Simulation summary

- α-cristobalite SiO2(101) surface with 4.9 single silanol groups per nm², surface O atom (bonded to H and Si, and to Hf of the adsorbate; level with the adsorbate-free surface's top heavy atom) beside the adsorbed product of the step O-Hf(NEtMe)3* + MeOH → O-Hf(NEtMe)2(OMe)* + HNEtMe (earlier: Hf(NEtMe)4 binds at O-H and loses NEtMe as HNEtMe), at a coverage of 0.61/nm²: r2SCAN on r2SCAN+rVV10 geometries (remark: the product may have lower forms) Bader charge of O (ground state) -1.48 e, Bader charge of O (with the core hole, counting its charge) -0.90 e
- V_O defect in amorphous InGaZnO4, O–(2 Ga, 1 Zn) sites, mean value: r2SCAN (remark: a learned potential made the glass; not checked against measurements) energy relative to the average O site (charge +2) 0.08 eV
- the gas-phase dissociative ionization e⁻ + HOCO → CO⁺ + OH + 2 e⁻, parent molecule: hydroxyformyl radical: ωB97M-V//ωB97X-D3(BJ) (remark: not checked against measurements) thermochemical threshold energy at 0 K 15.23 eV
- one Pt atom on free-standing pristine monolayer 1H-TaS2, where it lands: rev-vdW-DF2 (remark: the same calculation in r2SCAN+rVV10 missed its lab check) distance from the sheet's mid-plane 2.74 Å